DFT results

pristine Ru(0001), reaction Ru(dmbd)(CO)3 → C9H9O3Ru* + H* (by C-H scission; Ru(dmbd)(CO)3 = tricarbonyl(2,3-dimethylbutadiene)ruthenium) at a full inhibitor layer of butanal (bound by butanal → C4H7O* + ½ H2; 3.8 per nm²), less one molecule per cell,, 1.57 nm² supercell by r2SCAN+rVV10 => C–H distance between the reacting atoms in the transition state 1.57 Å, H–Ru distance between the reacting atoms in the transition state 2.83 Å, C–Ru distance between the reacting atoms in the transition state 3.81 Å